{"compound": "a-InGaZnO4 at a low density of 5.24 g/cm³", "system": "Zn atom (bonded to 5 O; 3.54 Å from the defect) at interstitial H (charge -1; as H on metal; nearest metals Zn at 1.6 Å, Zn at 1.7 Å, Ga at 2.7 Å, Zn at 3.1 Å and In at 3.1 Å)", "method": "r2SCAN meta-GGA", "remark": "such values missed their lab check; a learned potential made the glass; usually not the lowest form at this charge", "⁶⁷Zn NMR quadrupolar coupling parameter C_Q [MHz]": -21.1, "electric field gradient asymmetry parameter": 0.74}